Simulation summary

| compound | symmetry | method | result |
|---|---|---|---|
| YRhBi | Pnma | r²SCAN | orbital-resolved DOS at EF for Y 4d (eV⁻¹ per Y atom) 0.48; orbital-resolved DOS at EF for Rh 4d (eV⁻¹ per Rh atom) 0.51; orbital-resolved DOS at EF for Bi 6s (eV⁻¹ per Bi atom) 0.028; orbital-resolved DOS at EF for Bi 6p (eV⁻¹ per Bi atom) 0.33 |
| ScLa₂Ge₂ | P4/mbm, no. 127 | r²SCAN | orbital-resolved DOS at EF for La 5d (eV⁻¹ per La atom) 0.59; orbital-resolved DOS at EF for La 4f (eV⁻¹ per La atom) 0.056; orbital-resolved DOS at EF for Sc 3d (eV⁻¹ per Sc atom) 0.89; orbital-resolved DOS at EF for Ge 4s (eV⁻¹ per Ge atom) 0.009; orbital-resolved DOS at EF for Ge 4p (eV⁻¹ per Ge atom) 0.17 |
| Sn₅Rh₆B₂ | P6̄2m, no. 189 | r²SCAN | orbital-resolved DOS at EF for Rh 4d (eV⁻¹ per Rh atom) 0.29; orbital-resolved DOS at EF for Sn 5s (eV⁻¹ per Sn atom) 0.059; orbital-resolved DOS at EF for Sn 5p (eV⁻¹ per Sn atom) 0.16; orbital-resolved DOS at EF for B 2p (eV⁻¹ per B atom) 0.096 |
| ZnNi₆Ti₅ | Immm, no. 71 | r²SCAN | orbital-resolved DOS at EF for Ti 3d (eV⁻¹ per Ti atom) 1.13; orbital-resolved DOS at EF for Ni 3d (eV⁻¹ per Ni atom) 0.51; orbital-resolved DOS at EF for Zn 3d (eV⁻¹ per Zn atom) 0.012 |
| Sn₃Sb | C222, no. 21 | r²SCAN+rVV10 | orbital-resolved DOS at EF for Sn 5s (eV⁻¹ per Sn atom) 0.10; orbital-resolved DOS at EF for Sn 5p (eV⁻¹ per Sn atom) 0.40; orbital-resolved DOS at EF for Sb 5s (eV⁻¹ per Sb atom) 0.065; orbital-resolved DOS at EF for Sb 5p (eV⁻¹ per Sb atom) 0.45 |
| Sr2CaNbO6 | P21/c | r²SCAN | orbital-resolved DOS at EF for Sr 4d (eV⁻¹ per Sr atom) 0.044; orbital-resolved DOS at EF for Ca 3d (eV⁻¹ per Ca atom) 0.031; orbital-resolved DOS at EF for Nb 4d (eV⁻¹ per Nb atom) 0.013; orbital-resolved DOS at EF for O 2p (eV⁻¹ per O atom) 0.60 |
| GaRhTa | P6̄2m, no. 189 | r²SCAN | orbital-resolved DOS at EF for Ta 5d (eV⁻¹ per Ta atom) 0.64; orbital-resolved DOS at EF for Rh 4d (eV⁻¹ per Rh atom) 0.46; orbital-resolved DOS at EF for Ga 4s (eV⁻¹ per Ga atom) 0.012; orbital-resolved DOS at EF for Ga 4p (eV⁻¹ per Ga atom) 0.27 |
| GaNbZr₂ | P4/mmm, no. 123 | r²SCAN | orbital-resolved DOS at EF for Zr 4d (eV⁻¹ per Zr atom) 0.98; orbital-resolved DOS at EF for Nb 4d (eV⁻¹ per Nb atom) 1.48; orbital-resolved DOS at EF for Ga 4s (eV⁻¹ per Ga atom) 0.022; orbital-resolved DOS at EF for Ga 4p (eV⁻¹ per Ga atom) 0.61 |
| Y₄CTeSe₂ | P2/m, no. 10 | r²SCAN | orbital-resolved DOS at EF for Y 4d (eV⁻¹ per Y atom) 0.55; orbital-resolved DOS at EF for C 2p (eV⁻¹ per C atom) 0.071; orbital-resolved DOS at EF for Te 5s (eV⁻¹ per Te atom) 0.004; orbital-resolved DOS at EF for Te 5p (eV⁻¹ per Te atom) 0.078; orbital-resolved DOS at EF for Se 4p (eV⁻¹ per Se atom) 0.067 |
| Y₅As₄S | I4/m, no. 87 | r²SCAN | orbital-resolved DOS at EF for Y 4d (eV⁻¹ per Y atom) 0.30; orbital-resolved DOS at EF for As 4s (eV⁻¹ per As atom) 0.001; orbital-resolved DOS at EF for As 4p (eV⁻¹ per As atom) 0.063; orbital-resolved DOS at EF for S 3p (eV⁻¹ per S atom) 0.035 |
| In₂Ba₃Ge₂ | Immm, no. 71 | r²SCAN | orbital-resolved DOS at EF for Ba 5d (eV⁻¹ per Ba atom) 0.49; orbital-resolved DOS at EF for In 5s (eV⁻¹ per In atom) 0.037; orbital-resolved DOS at EF for In 5p (eV⁻¹ per In atom) 0.26; orbital-resolved DOS at EF for Ge 4s (eV⁻¹ per Ge atom) 0.006; orbital-resolved DOS at EF for Ge 4p (eV⁻¹ per Ge atom) 0.19 |
| Ca3Ir4Sn13 | Pm-3n | r²SCAN | orbital-resolved DOS at EF for Ca 3d (eV⁻¹ per Ca atom) 0.28; orbital-resolved DOS at EF for Ir 5d (eV⁻¹ per Ir atom) 0.33; orbital-resolved DOS at EF for Sn 5s (eV⁻¹ per Sn atom) 0.076; orbital-resolved DOS at EF for Sn 5p (eV⁻¹ per Sn atom) 0.46 |
| CoMnSrP₂ | I4̄m2, no. 119 | r²SCAN | orbital-resolved DOS at EF for Sr 4d (eV⁻¹ per Sr atom) 0.24; orbital-resolved DOS at EF for Mn 3d (eV⁻¹ per Mn atom) 0.36; orbital-resolved DOS at EF for Co 3d (eV⁻¹ per Co atom) 0.55; orbital-resolved DOS at EF for P 3p (eV⁻¹ per P atom) 0.16 |
| Zr5Ru19P12 | P-62m | r²SCAN | orbital-resolved DOS at EF for Zr 4d (eV⁻¹ per Zr atom) 0.66; orbital-resolved DOS at EF for Ru 4d (eV⁻¹ per Ru atom) 0.52; orbital-resolved DOS at EF for P 3p (eV⁻¹ per P atom) 0.16 |
| PdRhGe | Pnma, no. 62 | r²SCAN | orbital-resolved DOS at EF for Rh 4d (eV⁻¹ per Rh atom) 0.65; orbital-resolved DOS at EF for Pd 4d (eV⁻¹ per Pd atom) 0.28; orbital-resolved DOS at EF for Ge 4s (eV⁻¹ per Ge atom) 0.046; orbital-resolved DOS at EF for Ge 4p (eV⁻¹ per Ge atom) 0.32 |
| Ir₃Co₃V₂ | Pmmm, no. 47 | r²SCAN | orbital-resolved DOS at EF for V 3d (eV⁻¹ per V atom) 0.44; orbital-resolved DOS at EF for Co 3d (eV⁻¹ per Co atom) 0.53; orbital-resolved DOS at EF for Ir 5d (eV⁻¹ per Ir atom) 0.33 |
| Ti₃MgS₆ | P3̄m1, no. 164 | r²SCAN+rVV10 | orbital-resolved DOS at EF for Ti 3d (eV⁻¹ per Ti atom) 0.80; orbital-resolved DOS at EF for S 3p (eV⁻¹ per S atom) 0.060 |
| SnIr₄Ca₂Ge₃ | P4̄m2, no. 115 | r²SCAN | orbital-resolved DOS at EF for Ca 3d (eV⁻¹ per Ca atom) 0.30; orbital-resolved DOS at EF for Ir 5d (eV⁻¹ per Ir atom) 0.39; orbital-resolved DOS at EF for Sn 5s (eV⁻¹ per Sn atom) 0.047; orbital-resolved DOS at EF for Sn 5p (eV⁻¹ per Sn atom) 0.38; orbital-resolved DOS at EF for Ge 4s (eV⁻¹ per Ge atom) 0.045; orbital-resolved DOS at EF for Ge 4p (eV⁻¹ per Ge atom) 0.29 |
| Ba3MgZn2 | P4/mmm | r²SCAN | orbital-resolved DOS at EF for Ba 5d (eV⁻¹ per Ba atom) 0.96; orbital-resolved DOS at EF for Zn 3d (eV⁻¹ per Zn atom) 0.005 |
| Pt₄Pd₈Y | I4/mmm, no. 139 | r²SCAN | orbital-resolved DOS at EF for Y 4d (eV⁻¹ per Y atom) 0.22; orbital-resolved DOS at EF for Pd 4d (eV⁻¹ per Pd atom) 0.95; orbital-resolved DOS at EF for Pt 5d (eV⁻¹ per Pt atom) 1.17 |
| BiLa₆As₂S₃ | C2/m, no. 12 | r²SCAN+rVV10 | orbital-resolved DOS at EF for La 5d (eV⁻¹ per La atom) 0.56; orbital-resolved DOS at EF for La 4f (eV⁻¹ per La atom) 0.11; orbital-resolved DOS at EF for Bi 6s (eV⁻¹ per Bi atom) 0.001; orbital-resolved DOS at EF for Bi 6p (eV⁻¹ per Bi atom) 0.13; orbital-resolved DOS at EF for As 4s (eV⁻¹ per As atom) 0.001; orbital-resolved DOS at EF for As 4p (eV⁻¹ per As atom) 0.073 |
| Ni2IrSb | P4/mmm | r²SCAN | orbital-resolved DOS at EF for Ni 3d (eV⁻¹ per Ni atom) 0.64; orbital-resolved DOS at EF for Ir 5d (eV⁻¹ per Ir atom) 0.43; orbital-resolved DOS at EF for Sb 5s (eV⁻¹ per Sb atom) 0.010; orbital-resolved DOS at EF for Sb 5p (eV⁻¹ per Sb atom) 0.15 |
| B2 TmMg | Pm-3m | r²SCAN | orbital-resolved DOS at EF for Tm 5d (eV⁻¹ per Tm atom) 1.74 |
| CoNdGe₂ | Cmcm, no. 63 | r²SCAN | orbital-resolved DOS at EF for Nd 5d (eV⁻¹ per Nd atom) 0.39; orbital-resolved DOS at EF for Co 3d (eV⁻¹ per Co atom) 0.68; orbital-resolved DOS at EF for Ge 4s (eV⁻¹ per Ge atom) 0.028; orbital-resolved DOS at EF for Ge 4p (eV⁻¹ per Ge atom) 0.18 |